Calculated properties

formula & space group & method & remark & electron effective mass [m₀] \\
\hline
NaSrRhF6 & P312, no. 149 & PBEsol & doubtful & 4.39 \\
CaIn2O4 & P21/m & PBEsol & - & 0.31 \\
Na$_3$AgBr$_3$I & Pm$\bar{3}$m, cubic & SG4 & - & 0.26 \\
Na2InSbIBr5 & P1 & PBEsol & doubtful & 0.59 \\
Li$_2$GaF$_5$ & P4/mmm, tetragonal & HSE06 & - & 0.65 \\
BiSb3SSeTe4 & Cm & r2SCAN+D3(BJ) & - & 0.16 \\
CsNaGe$_2$F$_6$ & Pm, monoclinic & LDA & - & 0.86 \\
Sr$_2$LaNbO$_6$ & R$\bar{3}$, rhombohedral & WC & - & 0.82 \\
CsPN$_2$ & Fd$\bar{3}$m, cubic & LAK & - & 0.37 \\
Ca2Li2SeTeF2 & P4mm & HSE06 & - & 0.36 \\
Ir$_2$P$_2$TeS & P2$_1$, monoclinic & r2SCAN+D3(BJ)-ATM & - & 0.63 \\
Cs$_4$H$_4$S$_2$TeSe & Cm, monoclinic & r2SCAN+D3(BJ) & - & 0.47 \\